Computed values

## RuPC in Pmm2
PBEsol results
remark: doubtful: it includes the strain energy of another functional's geometry
E_form: 0.5 eV atom⁻¹

## PbBi6S10 in R-3m
PET-OMat-S+D3(BJ) (machine-learned potential) results
remark: without LO-TO splitting
highest optical phonon frequency at Γ: 264 1/cm

## LaCoAl2 in Cmmm, +3% biaxial strain in the (001) plane
PBEsol results
DOS near E_F (about ±0.2 eV): 0.900 states/eV per atom
strain-induced change in total energy: 9.262 meV per atom
mean in-plane normal stress in the tension-positive convention: 2.511 GPa

## SnPtTe4 in P-3m1
PBE+D3(BJ) results
atomic volume: 27 Å3/atom